Simulation summary

optB86b-vdW predicts that the CaF2-type platinum dialuminide(1 1 0) surface (8.3 Å thick film) (remark: doubtful: it includes the strain energy of another functional's geometry) has a surface energy σ of 1.57 J/m^2. DFT (PBE) gives the Ga3Zr(1 0 0) surface [No. 139] (5.9 Å thick film) a surface energy σ of 1.42 J/m^2. DFT (PBE) predicts that AlGa3Sb4 [No. 215] has a mixing energy relative to AlSb and GaSb in the F-43m structure of 3.261 meV per atom. r2SCAN meta-GGA predicts that the AuIn2Ni3(1 0 0) surface [No. 107] (3.9 Å thick film) has a density of states N(E) averaged over approximately E_F ± 0.2 eV of 0.917 states/eV per atom.